Simulation summary

Calculations on the gas-phase reaction Zn(NEtMe)2 + H2S → Zn(NEtMe)(SH) + HNEtMe with PBE0-D3(BJ) yield a size of the imaginary frequency along the reaction coordinate at the transition state of 64 1/cm, a d(S-H) of the breaking bond in the transition state of 1.416 angstrom, a d(Zn-N) of the breaking bond in the transition state of 1.864 angstrom, a forming N-H bond length in the transition state of 1.769 angstrom and a forming Zn-S bond length in the transition state of 2.946 angstrom. With transition-state theory on rev-vdW-DF2//r2SCAN+rVV10, we obtain for the etch step CHF3(g) → CHF (on 1 O) + 2 F (each on 1 Ir) (CHF3 breaking its C-F bond) on bare IrO2(110) (1.20 nm² cell) (remark: not checked against measurements; a lower path may exist; a structure isn't fully relaxed) a log10 of the rate per empty site in s⁻¹ for gas-phase reactant at 1 Torr crossing the barrier at 25 °C of -8.2, a log10 of the rate per empty site in s⁻¹ for gas-phase reactant at 1 Torr crossing the barrier at 250 °C of -3.9, a log10 of the rate per empty site in s⁻¹ for gas-phase reactant at 1 Torr crossing the barrier at 600 °C of -1.4, a log10 k (k in s⁻¹) at 25 °C, starting from the adsorbed state of -5.7, a log10 k (k in s⁻¹) at 250 °C, starting from the adsorbed state of 2.4 and a log10 k (k in s⁻¹) at 600 °C, starting from the adsorbed state of 6.8. Calculations on an O atom (neighbours Ga at 1.82 Å (which has 4 O), Ga at 1.91 Å (4 O), Ga at 2.06 Å (6 O); 2.67 Å from the defect) at an O vacancy (charge 0; the missing O was bonded to 3 Ga; nearest metals Ga at 1.6 Å, Ga at 1.6 Å, Ga at 2.3 Å, Ga at 3.3 Å and Ga at 3.7 Å) in amorphous Ga-Zn oxide (Ga:Zn = 5:1) with LAK ΔSCF on r2SCAN geometries (remark: not checked against measurements; a learned potential made the glass) yield an O 1s chemical shift in binding energy, referenced to the average of all O sites in the defect-free film of -0.09 eV. Calculations on a substitutional fluorine impurity (F_O) in amorphous InGaZnO4 prepared by melt quenching at 3 K/ps (oxygen position formerly bound to one zinc (1.99 Å) and two indium atoms (2.03, 2.05 Å)) with HISS (remark: a learned potential made the glass; not checked against measurements; one site in one model; the ion has left its site, so it's more like an interstitial near a neutral vacancy) yield a (-1/+1) defect level below the bottom of the conduction band of -0.30 eV.